{"compound": "NbTa2N3", "space_group": "P-62m, no. 189", "method": "PBEsol", "a [angstrom]": 5.189, "unit-cell parameter c [angstrom]": 5.790}
{"compound": "MnNiTi2O6", "space_group": "R3", "system": "V substituting for Ti (site 1 of 2), 1 in 8", "method": "PBEsol", "remark": "not the ground state", "a [angstrom]": 5.022, "unit-cell parameter c [angstrom]": 13.87, "average distance from the dopant site to its 6 nearest neighbors [angstrom]": 1.935, "relative variation of the volume per atom [%]": -0.559}